| Crystal | Space group | Case | Theory | V/N [A^3/atom] |
|---|---|---|---|---|
| In5GaP4Sb2 | #8 | -1.6% biaxial strain in the (001) plane | r2SCAN | 27.1 |
| Pt16BiAs | #12 | - | HSE06 | 15.7 |
| Ti2Pd3NiGe3 | #38 | -0.75% biaxial strain in the (001) plane | PBEsol | 14.7 |
| Sc6BC | #10 | +1.6% biaxial strain in the (001) plane | PET-MAD-S 1.6 (machine-learned potential) | 21.0 |
| K3Rb3H4F2 | C2 | - | HSE06 | 23.5 |
| ordered PbHf0.6Ti0.4O3 | #160 | at 5 GPa | r2SCAN | 13.1 |
| Ni6Ga2In | #12 | - | r2SCAN | 12.2 |
| WPt5 | #123 | at 10 GPa | MACE-MPA-0 (machine-learned potential) | 15.2 |
| ordered AlSe0.5S0.5 | #8 | - | PET-OMat-S+D3(BJ) (machine-learned potential) | 23.4 |
| Mo4Au3O12 | #204 | +2% biaxial strain in the (001) plane | PBEsol | 12.0 |
| YAlB2O6 | #148 | - | HSE06 | 9.7 |
| Zr2PbB | #166 | - | MACE-MPA-0 (machine-learned potential) | 20.1 |